## attack of HF(aq) that breaks the Si–N bond of Si(NH2)3-NHSiF3 (a cluster representing silicon nitride), 3 further explicit waters, etchant at 1 mol/L, associative path
r²SCAN-D4/SMD//B3LYP-D4 results
remark: this method missed its lab check
Gibbs free energy of the fourth transition state (Si-N bond cleavage) relative to the separated reactants at 25 °C: 2.6 kJ mol⁻¹
relative Gibbs energy of the post-reaction complex (25 °C, separated reactants as zero): -81.3 kJ mol⁻¹

## hexagonal La2O3 (space group P-3m1), Mn replacing La (MnLa), in its lowest form at each charge
DD-r²SCAN results
remark: not checked against measurements
relaxation volume in charge state 0: -5.4 Å3

## otherwise H-covered Si(111), reaction SiCl4(g) → SiCl3* + Cl* (dissociative adsorption) at two neighbouring top atoms (bare Si and bare Si), 1.15 nm² cell
r²SCAN+rVV10 results
ZPE(TS) − ZPE(adsorbed state): -0.02 eV
ZPE contribution to the saddle-point energy relative to the separated reactants: -0.01 eV
zero-point correction to E_ads before reaction: 0.01 eV
zero-point vibrational energy (ZPVE) correction to the reaction energy of the product relative to the separated reactants: 0.03 eV

## the gas-phase dissociative electron attachment e⁻ + SeO2Br → SeO2⁻ + Br
ωB97M-V//ωB97X-D3(BJ) results
remark: not checked against measurements
thermochemical threshold at 0 K: -1.87 eV

## monoclinic HfO2 (space group P21/c), S replacing O paired with interstitial H (S_O–H_i), charge +3, at a 3-fold site of O, C1 symmetry, local vibrational mode: the 2nd highest of 2, a bend or wag of H across its bond to O
RPBE at r²SCAN's lattice results
ν_harm: 888 cm-1

## the gas-phase reaction Hf(NHMe)(OMe)3 → HfH(OMe)3 + HN=CH2
transition-state theory on ωB97M-V//PBE0-D3(BJ) results
remark: not checked against measurements; the saddle lies below the separated products
log10(k∞/s⁻¹) at 200 °C: -7.7
log10(k∞/s⁻¹) at 300 °C: -4.2
log10(k∞/s⁻¹) at 400 °C: -1.6

## hydroxylated α-quartz SiO2(0001) (9.7 geminal silanols/nm²), etch step (*O)2SiF(OH) + HF(g) → (*O)2SiF2 + H2O(g) (HF replacing OH), 1.44 nm² cell
RPBE//r²SCAN+rVV10 results
remark: not checked against measurements
initial-state adsorption energy E_ad (negative for binding): -0.28 eV
ΔE (separated reactants → separated products): -0.08 eV
ΔE_rxn from isolated reactants to adsorbed products (before desorption): -0.03 eV
E_des of the gaseous product: -0.05 eV

## molybdenite (MoS2) (space group P63/mmc), Pt replacing Mo (PtMo)
DD-RSH-CAM results
shortest Pt–S bond length, q = +1: 2.30 Å
platinum displacement from the lattice site in the +1 charge state: 0.53 Å
shortest Pt–S bond length, q = 0: 2.31 Å
platinum displacement from the lattice site in the 0 charge state: 0.57 Å
shortest Pt–S bond length, q = -1: 2.30 Å
platinum displacement from the lattice site in the -1 charge state: 0.61 Å

## gas-phase reaction SeBr → Se + Br
PBE0-D3(BJ) results
Se-Br bond length to the leaving ligand in the reactant: 2.261 Å
total Mayer-Wiberg bond order to the leaving ligand: 1.22
relaxed force constant (1/compliance constant) of the scissile bond: 261 N/m
Bader fragment charge of the leaving ligand before dissociation: -0.16 e
electronic dissociation energy to unrelaxed fragments: 250 kJ mol⁻¹

## reaction Ru(C6H6)(chd)* → Ru(cyclo[CCHCHCHCHCH])(chd)* + H* on Ru(0001), chd: 1,3-cyclohexadiene
RPBE//rev-vdW-DF2 results
apparent activation energy relative to the gas-phase reactant: 0.73 eV

## wurtzite-structure Al0.83Sc0.17N with 12.5% of its cation sites occupied by Lu, stress-free, one quasi-random Al34Sc8Lu6N48 cell, single domain
DFT-PBEsol results
remark: the same calculation in r2SCAN+rVV10 missed its lab check
piezoelectric modulus d33: 21.8 pm/V
piezoelectric modulus d31: -8.2 pm/V
piezoelectric modulus d15: -2.9 pm/V
clamped-film piezoelectric coefficient d33,f along c: 11.70 pm/V

## ZrO2 (polar orthorhombic, Pca2_1) co-doped with Al on 3.12% and Sc on 3.12% of cation sites, with charge-compensating vacancies on 1.56% of the O sublattice, stress-free, one quasi-random Zr30AlScO63 cell, single domain, axis 1 the long one and 3 along the polarization as counted from fluorite
DFT (LDA) results
remark: not checked against measurements
second-order elastic constant C44: 71 GPa
second-order elastic constant C55: 76 GPa
second-order elastic constant C66: 113 GPa

## bare (001) surface of C54-TiSi2, surface Ti atom (bonded to 6 Si, and to 2 O of the adsorbate; 0.1 Å above the adsorbate-free surface's top heavy atom) beside intact adsorbed RuO4, coverage 0.64 per nm²
r²SCAN+rVV10 results
remark: the thin slab distorts; the surface is metastable, as it has a lower form; partly dissociated, with a bond stretched by over 18%; at best metastable, as a reacted form is lower; a bond of the surface opens
shortest Ti–Si bond: 2.53 Å
longest Ti–Si bond length: 3.06 Å
shortest surface–adsorbate Ti–O distance: 2.03 Å
length of the longest titanium–oxygen bond to the adsorbed species: 2.16 Å

## hexagonal GaN, Co replacing Ga (CoGa), charge 0, spin 2, about Cs symmetry, nucleus: N with 1 Co at 1.94 Å and 3 Ga at 1.94 to 1.96 Å, 1.94 Å from the atom with the most spin
r²SCAN on HSE06 geometries results
e²Qq/h (¹⁴N): -0.44 MHz
N↑ − N↓ in the atom's Voronoi cell: 0.217 electrons

## cubic AsGa, N replacing As paired with O replacing As (NAs–OAs), charge +1, atom: O with 3 Ga at 2.01 to 2.02 Å, part of the defect
PBEsol ΔSCF on r²SCAN geometries results
remark: such values missed their lab check; one k-point can split like atoms by about 0.3 eV; less sure, as charge may have moved towards the hole
O 1s binding energy minus that of oxygen substituting for arsenic in charge state +1: -0.03 eV

## reaction N(CH3)2* + NH3* → HN(CH3)2* + NH2* on N-terminated ε-TaN(10-11)
optB88-vdW//rev-vdW-DF2 results
remark: the same calculation in rev-vdW-DF2 missed its lab check
E_a relative to separately adsorbed reactants: 1.12 eV